We ran r2SCAN+rVV10 on RbMnAs (space group #129) and found that its Rb 4p PDOS per atom integrated over occupied states is 6.0, its centroid of the occupied Rb 4p PDOS (E_VBM = 0) is -12.35 eV, its Mn 3d PDOS per atom integrated over occupied states is 5.5, its centroid of the occupied Mn 3d PDOS (E_VBM = 0) is -2.93 eV, its As 4s PDOS per atom integrated over occupied states is 1.7 and its centroid of the occupied As 4s PDOS (E_VBM = 0) is -10.29 eV.